Simulation summary

formula  symmetry  system  method  remark  result
TlZr5  Cmmm, #65  under biaxial strain of +1.6% in the (010) plane  PET-OMAD-S (machine-learned potential)  -  energy relative to the unstrained structure 3.473 meV atom⁻¹; average in-plane stress (tensile positive) 1.510 GPa
Ga7InTe3Se5  P3m1, #156  under biaxial strain of +1.5% in the (0001) plane  r²SCAN+D3(BJ)  -  energy relative to the unstrained structure 3.552 meV atom⁻¹; average in-plane stress (tensile positive) 1.452 GPa
InF3  R-3c  +0.75% biaxial strain in the (0001) plane  optB88-vdW  -  energy relative to the unstrained structure 2.756 meV atom⁻¹; average in-plane stress (tensile positive) 0.910 GPa
BaCaTi2O6  Pmm2  +1.2% biaxial strain in the (100) plane  rigid-ion Morse (force field)  doubtful  energy relative to the unstrained structure 2.642 meV atom⁻¹; average in-plane stress (tensile positive) 2.857 GPa
Pb5S2Se2Te  C2/m  -0.75% uniaxial strain along [010]  GGA-PBEsol  -  energy relative to the unstrained structure 0.702 meV atom⁻¹; stress along the uniaxial loading direction (positive for tension) -1.033 GPa
PbGe3O8  C2/m  -1.6% uniaxial strain along [010]  PET-OMat-S+D3(BJ) (machine-learned potential)  -  energy relative to the unstrained structure 2.793 meV atom⁻¹; stress along the uniaxial loading direction (positive for tension) -5.241 GPa
Zr5TaGe4  P4/m  +1% biaxial strain in the (001) plane  PET-OMAD-S (machine-learned potential)  -  energy relative to the unstrained structure 2.470 meV atom⁻¹; average in-plane stress (tensile positive) 2.146 GPa
AgCo7  Fmm2, #42  under biaxial strain of +2% in the (001) plane  MACE-MPA-0 (machine-learned potential)  -  energy relative to the unstrained structure 8.524 meV atom⁻¹; average in-plane stress (tensile positive) 5.599 GPa
W4BC  P2/c, #13  under biaxial strain of -1.5% in the (100) plane  CHGNet 0.3.0 (machine-learned potential)  -  energy relative to the unstrained structure 2.934 meV atom⁻¹; average in-plane stress (tensile positive) -2.483 GPa
Ga6P2AsSb3  P3m1  +2% biaxial strain in the (0001) plane  rSCAN  -  energy relative to the unstrained structure 8.752 meV atom⁻¹; average in-plane stress (tensile positive) 2.684 GPa
AgAuCl6  P312, #149  under biaxial strain of +0.75% in the (0001) plane  PET-MAD-S 1.6 (machine-learned potential)  -  energy relative to the unstrained structure 0.409 meV atom⁻¹; average in-plane stress (tensile positive) 0.366 GPa
PbGeSeO6  P312  -0.75% uniaxial strain along [0001]  LDA  -  energy relative to the unstrained structure 0.358 meV atom⁻¹; stress along the uniaxial loading direction (positive for tension) -0.912 GPa
TaAs2  C2/m  +3% uniaxial strain along [010]  SOGGA  -  energy relative to the unstrained structure 9.529 meV atom⁻¹; stress along the uniaxial loading direction (positive for tension) 5.699 GPa
MoO3 (molybdenum trioxide)  Cmcm, #63  -2% uniaxial strain parallel to [100]  r²SCAN+rVV10  -  energy relative to the unstrained structure 7.209 meV atom⁻¹; stress along the uniaxial loading direction (positive for tension) -9.038 GPa
Sc2Sr2O5  P4/mmm, #123  -2% uniaxial strain parallel to [100]  SevenNet-0 (machine-learned potential)  -  energy relative to the unstrained structure -0.353 meV atom⁻¹; stress along the uniaxial loading direction (positive for tension) 0.238 GPa
Be2BO3H  R-3c, #167  under biaxial strain of -3% in the (0001) plane  PET-OMat-S+D3(BJ) (machine-learned potential)  -  energy relative to the unstrained structure 24.17 meV atom⁻¹; average in-plane stress (tensile positive) -13.67 GPa
Pd4In3  R-3  +1.5% uniaxial strain along [1-100]  PET-OMAD-S (machine-learned potential)  -  energy relative to the unstrained structure 0.467 meV atom⁻¹; stress along the uniaxial loading direction (positive for tension) 0.640 GPa
Ca3Mg  Cmcm  +0.75% uniaxial strain along [001]  r²SCAN  doubtful  energy relative to the unstrained structure 0.234 meV atom⁻¹
SnSi4C  Imm2  -3.6% biaxial strain in the (001) plane  PET-OMAD-S (machine-learned potential)  -  energy relative to the unstrained structure 22.46 meV atom⁻¹; average in-plane stress (tensile positive) -5.617 GPa
Cs2SiH6  Fm-3m  -1% uniaxial strain along [001]  r²SCAN  -  energy relative to the unstrained structure 0.152 meV atom⁻¹; stress along the uniaxial loading direction (positive for tension) -0.214 GPa
SnSb3  R-3m  -1% uniaxial strain along [11-20]  SevenNet-l3i5 (machine-learned potential)  -  energy relative to the unstrained structure 0.361 meV atom⁻¹; stress along the uniaxial loading direction (positive for tension) -0.366 GPa
Cu4BaSe3  Cmcm, #63  under biaxial strain of -1.5% in the (100) plane  r²SCAN  -  energy relative to the unstrained structure 3.357 meV atom⁻¹; average in-plane stress (tensile positive) -1.651 GPa
YTeF  P63/mmc  +2.4% uniaxial strain along [11-20]  GGA-PBEsol  -  energy relative to the unstrained structure 3.097 meV atom⁻¹; stress along the uniaxial loading direction (positive for tension) 1.785 GPa
WTa2Ge2  P4/mbm, #127  under biaxial strain of -3% in the (001) plane  PET-OMAD-S (machine-learned potential)  -  energy relative to the unstrained structure 26.43 meV atom⁻¹; average in-plane stress (tensile positive) -8.973 GPa
niobium trisulfide-I  -  sheared by +3% between the [100] and [010] axes  r²SCAN+D3(BJ)  -  energy relative to the unstrained structure 1.889 meV atom⁻¹; shear component of the stress tensor 1.062 GPa
AuCu  Pm-3m  +1.2% biaxial strain in the (001) plane  GGA-PBEsol  doubtful: the k-mesh, or the interpolation on it, may be too coarse  energy relative to the unstrained structure -1.112 meV atom⁻¹
Al5InP3Sb3  P3m1, #156  under biaxial strain of +1.6% in the (0001) plane  mBEEF  -  energy relative to the unstrained structure 5.372 meV atom⁻¹; average in-plane stress (tensile positive) 2.107 GPa
C4Cl4S3  P-1, #2  (001) in-plane biaxial strain of +1.5%, no out-of-plane cell relaxation  rVV10  -  energy relative to the unstrained structure 0.870 meV atom⁻¹; average in-plane stress (tensile positive) 0.439 GPa
Ga4Al2As3Bi3  P3m1, #156  sheared by +5.4% between the [11-20] and [0001] axes  r²SCAN  -  energy relative to the unstrained structure 6.983 meV atom⁻¹; shear component of the stress tensor 1.521 GPa
ZnMgSrF6  P312, #149  under biaxial strain of +1% in the (0001) plane  GGA-PBEsol  -  energy relative to the unstrained structure 1.070 meV atom⁻¹; average in-plane stress (tensile positive) 1.066 GPa
SnCdPb2S4  P4mm, #99  under biaxial strain of +0.5% in the (001) plane  GGA-PBEsol  -  energy relative to the unstrained structure 0.404 meV atom⁻¹; average in-plane stress (tensile positive) 0.702 GPa
Lu2Cr2C3  C2/m  +1.6% biaxial strain in the (100) plane, other dimensions held  PET-MAD-S 1.6 (machine-learned potential)  -  energy relative to the unstrained structure 5.806 meV atom⁻¹; average in-plane stress (tensile positive) 4.358 GPa